## Cu6 Se8 V1 W1 (F-43m)
r²SCAN results
absolute value of eQV_zz/h at the vanadium nucleus: 8.12 MHz
highest V NQR frequency: 1.74 MHz
Vzz(W): -2.12 ×10²¹ V/m²
EFG asymmetry parameter η at the W site: 0.00